First-principles data

splitting of chemisorbed SiF2 into adsorbed SiF and a fluorine adatom on Si-terminated CoSi2(111) by RPBE//rev-vdW-DF2 (remark: not checked against measurements) => reaction energy (each species adsorbed separately) 0.13 eV
Cu2O (space group Pn-3m), Sn on Cu's site by r2SCAN => unpaired electrons (charge +1) 0.0, unpaired electrons (charge 0) 1, unpaired electrons (charge -1) 0.0, local moment on the Sn atom (charge 0, in its PAW sphere) 0.16 μB